{"formula": "monoclinic zirconium(IV) oxide", "case": "complex of a F-on-O substitution and a La-on-Zr substitution, charge +1, spin 1/2, on the O site with 3 Zr at a mean 2.09 Å, about C1 symmetry, nucleus: F with 2 Zr at 2.10 to 2.25 Å and 1 La at 2.32 Å, part of the defect, 3.11 Å from the atom with the most spin", "xc": "r2SCAN on HSE06 geometries", "remark": "a lower, rearranged state exists; in a test radical the isotropic part was over 25% off the all-electron value", "isotropic part of the fluorine-19 hyperfine coupling [MHz]": -0.54, "anisotropic hf coupling A_aniso of ¹⁹F (A∥ = A_iso + 2A_aniso) [MHz]": 1.10}
{"formula": "alpha-quartz germanium(IV) oxide", "sg": "P3_121", "case": "complex of a F-on-O substitution and a vacancy on the O sublattice, charge 0, spin 1/2, about C1 symmetry, nucleus: F with 1 Ge at 1.73 Å, part of the defect, 3.17 Å from the atom with the most spin", "xc": "r2SCAN on HSE06 geometries", "remark": "this charge is never the stable one; in a test radical the isotropic part was over 25% off the all-electron value", "isotropic part of the fluorine-19 hyperfine coupling [MHz]": 25.3, "anisotropic hf coupling A_aniso of ¹⁹F (A∥ = A_iso + 2A_aniso) [MHz]": 5.01}